DFT results

SG4 gives LaCo2Ga5 (space group Immm, orthorhombic) a volume per atom of 16.4 Å³ per atom.
MACE-MPA-0 (machine-learned potential) predicts that Li6As2O6SeS (space group R3) (remark: doubtful: it relaxed to a cell whose proportions differ from the given one's by over 8%) has a volume per atom of 16.6 Å³ per atom.
DFT-LDA predicts that KCuS (space group Cmcm, orthorhombic) has a volume per atom of 28.3 Å³ per atom.
r2SCAN+rVV10 predicts that Zn6STe5 (space group C222, orthorhombic) has a volume per atom of 26.5 Å³ per atom.